Simulation summary

Sr3Al2As4 [C2/c], at 300 K by r2SCAN+rVV10 → median mean free path of heat-carrying phonons 34 nm, median heat-carrier speed 2.5 km s⁻¹, thermal-conductivity-weighted median phonon lifetime 12 ps
A-site-ordered spinel CuInCr₄Se₈ by DFT-r2SCAN → 1D u_rms(Cu) at 0 K 0.051 angstrom, 1D u_rms(In) at 0 K 0.038 angstrom, 1D u_rms(Cr) at 0 K 0.042 angstrom, 1D u_rms(Se) at 0 K 0.040 angstrom
ScGeSbO₆ [P4₂nm], at 600 K by DFT-r2SCAN → lattice contribution to the thermal conductivity parallel to a 8.7 W/m-K, b-direction phonon thermal conductivity kph 8.7 W/m-K, lattice thermal conductivity along [001] 10 W/m-K
Th₃Bi₄ [I4̄3d] by r2SCAN+rVV10 → 1D u_rms(Th) at 0 K 0.032 angstrom, 1D u_rms(Bi) at 0 K 0.032 angstrom
In₂SnTe₄ [I4̄], p-type carriers by r2SCAN+SOC (remark: The undoped crystal's own electrons and holes change the coefficient by 10 μV/K or more up to 10¹⁹ per cm³ at 600 K and up to 10¹⁹ at 900 K, and the second set's often at heavier doping and lower temperature too. Those values, of which some even have their sign reversed, hang on the gap, and on giving electrons and holes the same relaxation time. r2SCAN usually makes a gap too narrow. HSE06 gives these bands a gap of 0.66 eV) → (PF/τ)_max (300 K) 20 ×10¹⁰ W/(m K² s), (PF/τ)_max (600 K) 46 ×10¹⁰ W/(m K² s), (PF/τ)_max (900 K) 62 ×10¹⁰ W/(m K² s)
CuGaRhO4 [P4122] by DFT-r2SCAN → rms displacement of Cu along c at 298 K 0.149 angstrom, u_rms,⊥c(Cu, 298 K) 0.074 angstrom, rms displacement of Ga along c at 298 K 0.070 angstrom, u_rms,⊥c(Ga, 298 K) 0.066 angstrom, rms displacement of Rh along c at 298 K 0.059 angstrom, u_rms,⊥c(Rh, 298 K) 0.054 angstrom
Be₂(BO₃)F [R3̄c], p-type carriers by HSE06+SOC → S (600 K, doping 1e+18 cm⁻³) 760 μV K⁻¹, S (600 K, doping 1e+19 cm⁻³) 562 μV K⁻¹, S (600 K, doping 1e+20 cm⁻³) 366 μV K⁻¹, S (600 K, doping 1e+21 cm⁻³) 185 μV K⁻¹
Sc₃In₃HfSe₈ [R3̄m] by r2SCAN+rVV10 → phonon free energy Fph(50 K) 23 meV per atom, phonon free energy Fph(100 K) 17 meV per atom, phonon free energy Fph(200 K) -9 meV per atom, phonon free energy Fph(298 K) -46 meV per atom, phonon free energy Fph(600 K) -204 meV per atom, phonon free energy Fph(1000 K) -473 meV per atom
SrTiGeO₅ [P2₁/c], p-type carriers by HSE06+SOC → S (300 K, doping 1e+18 cm⁻³) 739 μV K⁻¹, S (300 K, doping 1e+19 cm⁻³) 540 μV K⁻¹, S (300 K, doping 1e+20 cm⁻³) 343 μV K⁻¹, S (300 K, doping 1e+21 cm⁻³) 154 μV K⁻¹
ordered Ge₀.₇₅Si₀.₂₅O₂ [P3₂21], electrons in the conduction band by HSE06+SOC → (PF/τ)_max (300 K) 2.8 ×10¹⁰ W/(m K² s), (PF/τ)_max (600 K) 7.7 ×10¹⁰ W/(m K² s), (PF/τ)_max (900 K) 14 ×10¹⁰ W/(m K² s)
SiTe2 [I-42d], holes by HSE06+SOC → S (900 K, doping 1e+18 cm⁻³) 605 μV K⁻¹, S (900 K, doping 1e+19 cm⁻³) 409 μV K⁻¹, S (900 K, doping 1e+20 cm⁻³) 233 μV K⁻¹, S (900 K, doping 1e+21 cm⁻³) 119 μV K⁻¹
CaAgP₃O₉ [P1̄], electrons in the conduction band by r2SCAN+SOC → S (300 K, doping 1e+18 cm⁻³) -431 μV K⁻¹, S (300 K, doping 1e+19 cm⁻³) -238 μV K⁻¹, S (300 K, doping 1e+20 cm⁻³) -83 μV K⁻¹, S (300 K, doping 1e+21 cm⁻³) -18 μV K⁻¹
rocksalt barium monotelluride by r2SCAN+rVV10 → 1D u_rms(Ba) at 0 K 0.042 angstrom, 1D u_rms(Te) at 0 K 0.043 angstrom
NaPr₂OsO₆ [P2₁/c] by DFT-r2SCAN → nearest-neighbour bond length d(Os–O) 1.96 angstrom, nearest-neighbour bond length d(Na–O) 2.26 angstrom, nearest-neighbour bond length d(Pr–O) 2.37 angstrom
RbNdS₂ [R3̄m], at 300 K by r2SCAN+rVV10 → median mean free path of heat-carrying phonons 25 nm, median heat-carrier speed 2.1 km s⁻¹, thermal-conductivity-weighted median phonon lifetime 12 ps
PtAg3 [Pm-3m], Ag 3d core level, reference: silver, in space group 225 by DFT-r2SCAN → Fermi-level-referenced binding energy (BE) 367.83 eV, ΔBE -0.47 eV, initial-state CLS -0.48 eV, final-state contribution to the core-level shift 0.01 eV
SrAl2Te4 [P4/nbm], at 600 K by r2SCAN+rVV10 → lattice thermal conductivity κL of an individual 100 nm crystallite along the a axis 0.61 W/m-K, phonon thermal conductivity in the b direction inside one 100 nm grain 0.61 W/m-K, c-axis lattice thermal conductivity of a single 100 nm grain 1.3 W/m-K
molybdenum tetrafluoride oxide [P2₁/c] by r2SCAN+rVV10 → max. phonon frequency 1092 cm⁻¹, highest long-wavelength LO phonon frequency ωLO 1092 cm⁻¹, mean vibrational frequency 342 cm⁻¹, Debye temperature ΘD based on the mean phonon frequency ⟨ω⟩ 657 K, width of the widest forbidden frequency range between phonon bands 297 cm⁻¹, zero-point vibrational energy (ZPVE) 63.7 meV per atom
Ta2CrB2 [P4/mbm] by r2SCAN+SOC (remark: The undoped crystal's own electrons and holes change the coefficient by 10 μV/K or more up to 10²¹ per cm³ at 300 K, up to 10²¹ at 600 K and up to 10²¹ at 900 K, and the second set's often at heavier doping and lower temperature too. Those values hang on the overlap, and on giving electrons and holes the same relaxation time. r2SCAN can close a real gap) → carrier concentration n = p in the undoped material at room temperature 1.1e+21 cm⁻³, carrier concentration n = p in the undoped material at 600 K 1.2e+21 cm⁻³, carrier concentration n = p in the undoped material at 900 K 1.5e+21 cm⁻³
BaAlSiH [P3m1] by DFT-HSE06 → clamped-ion dielectric permittivity ε(∞) 11.5, index of refraction 3.39, birefringence δ 0.357, reflectance in the transparent region below the gap 0.296, electronic contribution to the polarizability 15.8 Å³ per formula unit
NbPSe [Immm] by DFT-r2SCAN → ρ (I ∥ a) at room temperature 50 μΩ·cm, electrical resistivity along the b axis at room temperature 44 μΩ·cm, resistivity parallel to c at room temperature 89 μΩ·cm
ordered GeSe₀.₅S₀.₅ [R3m] by r2SCAN+rVV10 → nearest-neighbour bond length d(Ge–S) 2.45 angstrom, nearest-neighbour bond length d(Ge–Se) 2.53 angstrom
NaAlSi₂O₆ jadeite by DFT-r2SCAN → nearest-neighbour bond length d(Si–O) 1.59 angstrom, nearest-neighbour bond length d(Al–O) 1.85 angstrom, nearest-neighbour bond length d(Na–O) 2.36 angstrom
BaThBr₆ [Pmma] by DFT-HSE06 → clamped-ion dielectric permittivity ε(∞) 4.01, index of refraction 2.00, birefringence δ 0.120, reflectance in the transparent region below the gap 0.112, electronic contribution to the polarizability 29.7 Å³ per formula unit